Crystal & Symmetry & Case & Functional & Remark & Result \\
\hline
rubidium cadmium chloride & Pnma & S-on-Cl substitution (SCl), 4c site (0.47, 0.25, 0.1), most favorable growth conditions for this defect & r2SCAN+rVV10 with HSE06 band edges & - & formation energy (charge +3, Fermi level at VBM) -1.54 eV; formation energy (charge +2, Fermi level at VBM) -0.66 eV; formation energy (charge +1, Fermi level at VBM) -0.21 eV; formation energy (charge 0, Fermi level at VBM) 1.40 eV; formation energy (charge -1, Fermi level at VBM) 3.39 eV \\
La$_2$NiAgZn & P2$_1$/m & (001) facet, top layer LaAg, then Zn & DFT (r2SCAN) & - & surface relaxation Δz of the outer Ag atoms (relative to the slab center, outward positive) -0.17 Å; surface relaxation Δz of the outer La atoms (relative to the slab center, outward positive) -0.02 Å \\
Cu2GeS3 & Imm2 & dilute N solute on S's site & DFT (r2SCAN) & - & dissolution enthalpy under solute-saturated conditions 1.22 eV; relaxation volume ΔV$_{rel}$ -18.9 Å³ per solute atom \\
Tb$_{0.767}$Mg$_{0.233}$S & Fm$\bar{3}$m & chemically disordered alloy & DFT (r2SCAN) & - & formation energy -2.10 eV/atom \\
Ba3Si6O9N4 & P3 & neutral Si vacancy, site 3d at 0.04 0.79 0.48, Si-rich & DFT (r2SCAN) & - & formation enthalpy 10.58 eV \\
monoclinic gallia & - & S–vacancy complex (SO–VGa) & DFT (r2SCAN) & S_O–v_Ga(+5) may not be converged; S_O–v_Ga can rearrange into a lower defect; S_O(+4) may not be converged; the host may rearrange around S_O(+4); v_Ga(+1) can rearrange into a lower defect; the host may rearrange around v_Ga(+1); v_Ga can rearrange into a lower defect & binding energy (energy released on pairing) for (S$_{\mathrm{O}}$–V$_{\mathrm{Ga}}$)$^{•••••}$ from S$_{\mathrm{O}}^{••••}$ + V$_{\mathrm{Ga}}^{•}$ 7.10 eV \\
La$_4$Ga$_6$O$_{15}$ & Ima2 & (110) facet, top layer a half layer of Ga, then O, from the bulk band edges & hybrid DFT (HSE06) & - & IP 6.97 eV \\
Sr$_2$CaMg & P4mm & (100) facet, top layer a half layer of SrCa, then SrMg & DFT (r2SCAN) & - & direction-averaged surface stress (tensile positive) 0.2 N/m \\
Na$_2$CuCrF$_7$ & Pnma & (110) facet, top layer a half layer of F, then F, F, 2 F, 2 F, Na$_4$Cu$_2$Cr$_2$, 2 F, 2 F, F, F and 2 F, from the bulk band edges & r2SCAN+U & - & IP 6.70 eV \\
rubidium fluorosulfite & P2$_1$/m & (10$\bar{1}$) facet, top layer S, then 2 O, from the bulk band edges & DFT (r2SCAN) & - & electron affinity (EA) 2.10 eV \\
cesium tetradecahydrononaborate & P$\bar{1}$ & (010) facet, top layer H, then BH$_2$, from the bulk band edges & hybrid DFT (HSE06) & - & IP 6.25 eV \\
Ba2FeTaO6 & Fm-3m & (100) surface, ending in half a plane of Ba2O2 over FeTaO4 & r2SCAN+U & - & position of filled surface states above the valence band edge 0.19 eV; direction-averaged surface stress (tensile positive) 2.8 N/m \\
CuAuSe$_4$ & P2$_1$/m & N-on-Se substitution (NSe), on the 2e position, fractional coordinates 0.57, 0.25, 0.63 & r2SCAN with HSE06 band edges & - & charge-state transition level (0/−) referenced to the VBM 0.11 eV; charge-state transition level (0/−) under the CBM 0.37 eV \\
cubic perovskite lanthanum aluminum oxide & - & migration of the O vacancy, ion charge: -2, path: the easiest & HSE06 on a learned potential's paths & - & migration barrier 0.56 eV \\
orthorhombic ruthenium diboride & - & (001) facet, top layer Ru, then 2 B & DFT (r2SCAN) & - & specific surface energy 2.90 J m⁻² \\
Sr$_3$Al$_2$As$_4$ & C2/c & Cr-on-Al substitution (CrAl) & r2SCAN+rVV10 with HSE06 band edges & further charges may be stable & charge-state transition level (+/0) referenced to the VBM 0.30 eV; charge-state transition level (+/0) under the CBM 1.47 eV; charge-state transition level (0/−) referenced to the VBM 0.70 eV; charge-state transition level (0/−) under the CBM 1.08 eV; charge-state transition level (−/2−) referenced to the VBM 1.23 eV; charge-state transition level (−/2−) under the CBM 0.55 eV \\